| Compound | Symmetry | Case | Theory | Remark | Eigenvalue of A(²⁹Si) closest to zero [MHz] | ²⁹Si hyperfine parameter A_2 (principal values ordered by magnitude) [MHz] | ²⁹Si HF tensor principal value A_ii (largest in magnitude) [MHz] |
|---|---|---|---|---|---|---|---|
| 4H-SiC | P63mc | Sc on Si's site, 4H polytype, charge 0, spin 1/2, on the quasi-cubic site of Si, about Cs symmetry, nucleus: Si with 4 C at 1.87 to 1.88 Å, 1.87 Å from the atom with the most spin, mean of 3 alike | DFT-HSE06 | the isotropic part lacks core polarization | 25.7 | 27.1 | 28.4 |